SO2 (sulfur dioxide) (P41212)
functional: PBE0@PBE
calculated energy gap: 4.98 eV

HfZr2SnO8 (Amm2)
functional: MACE-MPA-0 (machine-learned potential)
lowest q = 0 optical phonon frequency ν_opt (minus sign if imaginary): -55.72 cm^-1

In2Ga3As5 (C2)
functional: PBE+D3(BJ)
remark: doubtful: the gap is so narrow that the bands may be crossed or inverted
calculated energy gap: 0.10 eV
measured: Ga0.6In0.4As (alloy, F-43m): band gap 0.9 eV (polycrystal, direct, n-type, extrapolated to 0 K, optical absorption)

Ru2CoPtAl4 (Cmmm)
functional: PBEsol
electronic DOS in a window of about ±0.2 eV centered on the Fermi energy: 0.393 states/eV per atom
spin polarization near the Fermi level: 4.54 %
largest on-site spin moment: 0.169 Bohr magnetons